First-principles data

Within harmonic transition-state theory on optB88-vdW//rev-vdW-DF2, the reaction RhO(MeCp)* → RhO* + (MeCp)* on Rh(100) (remark: the same calculation in rev-vdW-DF2 missed its lab check on barriers) is found to have a log10 of the reverse reaction rate per site in s⁻¹ at unit coverages and 300 °C of 5.4.
bond cleavage in HCHO* yielding HCO* and H* on the (0001) facet of Ru after preadsorption of 1.9 C5H4Et per nm² (in-plane cell area 1.59 nm²) was studied in harmonic transition-state theory on rev-vdW-DF2 (remark: this method missed its lab check on clean surfaces' barriers; an adsorbed state may be short-lived), where its log10 of the reverse reaction rate per site in s⁻¹ at unit coverages and 300 °C equals 9.2.